## intermetallic LaCrAl11 in C2/m
r²SCAN results
absolute value of the nuclear quadrupole coupling constant of chromium: 4.00 MHz
maximum chromium nuclear quadrupole resonance (NQR) frequency: 2.01 MHz

## intermetallic Ca2Co2Ga3 in C2/m
r²SCAN results
absolute value of the nuclear quadrupole coupling constant of cobalt: 50.7 MHz
maximum cobalt nuclear quadrupole resonance (NQR) frequency: 9.93 MHz

## RbHg2UI6 in R-3
r2SCAN+U results
absolute value of the nuclear quadrupole coupling constant of iodine: 322 MHz
maximum iodine nuclear quadrupole resonance (NQR) frequency: 96.6 MHz

## C10H7CuN7O in P-1
r2SCAN+rVV10 results
absolute value of the nuclear quadrupole coupling constant of oxygen: 8.71 MHz
maximum oxygen nuclear quadrupole resonance (NQR) frequency: 2.32 MHz

## ScCr2GeS6 in R3
r²SCAN results
absolute value of the nuclear quadrupole coupling constant of germanium: 4.18 MHz
maximum germanium nuclear quadrupole resonance (NQR) frequency: 0.696 MHz

## strontium manganese chloride SrMnCl5 in C2/c
r2SCAN+U+rVV10 results
absolute value of the nuclear quadrupole coupling constant of manganese: 7.97 MHz
maximum manganese nuclear quadrupole resonance (NQR) frequency: 2.22 MHz

## TiNbB4 in P6/mmm
r²SCAN results
absolute value of the nuclear quadrupole coupling constant of niobium: 31.6 MHz
maximum niobium nuclear quadrupole resonance (NQR) frequency: 5.27 MHz
Vzz(B): 0.18 ×10²¹ V/m²
ηQ(B): 0.00
absolute value of the nuclear quadrupole coupling constant of boron: 0.172 MHz
maximum boron nuclear quadrupole resonance (NQR) frequency: 0.086 MHz

## barium palladium arsenide BaPdAs in P63/mmc
r2SCAN+rVV10 results
absolute value of the nuclear quadrupole coupling constant of arsenic: 105 MHz
maximum arsenic nuclear quadrupole resonance (NQR) frequency: 52.5 MHz